First-principles data

* antipolar Pbca HfO₂ (001) slab in vacuum (6 cation layers), Miller indices referred to a 10.0 × 5.2 × 5.0 Å cell, under -3% biaxial strain, clean surfaces: PBEsol on r²SCAN+rVV10 geometries (remark: not checked against measurements) surface energy σ (mean of both faces, relative to the equally strained crystal) 1.9 J/m^2, E − E_bulk(monoclinic P21/c, unstrained) 610.5 meV per cation, energy of the equally strained parent crystal relative to the unstrained bulk monoclinic (P21/c) phase 138.6 meV per cation, magnitude of the vacuum-level offset between the two faces 0.00 eV
* zinc-blende AlP (F-43m), Ti on Al's site: G0W0@r²SCAN + r²SCAN relaxation energies (remark: less sure for a partly filled d or f shell; not converged with the cell's size; not checked against measurements) (+1/0) donor level above the valence band 1.51 eV
* wurtzite AlN co-doped with In (12.5% of cation sites) and Gd (12.5% of cation sites), σ = 0, single SQS configuration, Al₃₆In₆Gd₆N₄₈: DFT (r2SCAN) (remark: the same calculation in r2SCAN+rVV10 missed its lab check) high-frequency dielectric constant perpendicular to the c axis 4.97, ε∞ (E ∥ c) 5.14
* O interstitial in 5:1:6 (In:Ga:Zn) amorphous In-Ga-Zn oxide, at a site where it rests at charge 0 as a peroxide ion, with O bonded to Ga at 1.88 Å, In at 2.37 Å, and O bonded to Zn at 2.01 Å, Zn at 2.12 Å, In at 2.36 Å, Fermi level at the conduction band minimum, against ½O2: HSE06 (relaxed in HSE06) (remark: a learned potential made the glass; not checked against measurements, and a related check on crystals missed; one site in one model; includes a lasting rearrangement of the glass) formation energy in charge state -1 0.31 eV, formation energy in charge state -2 -0.52 eV